Computed values

WVS2Se2 (space group #156), neutral sulfur antisite on the tungsten site (next to 6 Se), 36-atom host supercell by r2SCAN+D3(BJ) → density of states within about 0.4 eV of the Fermi level 0.306 states/eV per atom, spin polarisation near the Fermi level -26.79 %, net spin moment of the cell 5.774 μB, largest spin moment on one atom 0.989 μB
La2Au4AgGa3 (space group #21), indium replacing gold (site 2 of 3), substituted fraction x = 1/12 by DFT-HSE06 → density of states within about 0.4 eV of the Fermi level 0.449 states/eV per atom
Hf3Ti7Ga3Sb3 (space group #189) by DFT-HSE06 → density of states within about 0.4 eV of the Fermi level 0.457 states/eV per atom
Ti3Te2 (space group I4/mmm) by rVV10 → density of states within about 0.4 eV of the Fermi level 0.920 states/eV per atom
Hf3NbAl8 (space group #160), neutral hafnium vacancy defect (next to 12 Al and 4 Hf), 48-atom host supercell by SG4 → density of states within about 0.4 eV of the Fermi level 0.432 states/eV per atom
CuIn4AlO8 (space group F-43m), neutral O vacancy (next to 1 Cu and 3 In), 28-atom cell by DFT-r2SCAN → density of states within about 0.4 eV of the Fermi level 0.270 states/eV per atom, net spin moment of the cell 0.000 μB, largest spin moment on one atom 0.000 μB
Nb4Ru (space group #2) by vdW-DF2 → density of states within about 0.4 eV of the Fermi level 0.822 states/eV per atom
TiTa2NbC3 (space group #160), neutral carbon vacancy defect (next to 3 Nb and 3 Ta), 28-atom host supercell by DFT-PBEsol → density of states within about 0.4 eV of the Fermi level 0.533 states/eV per atom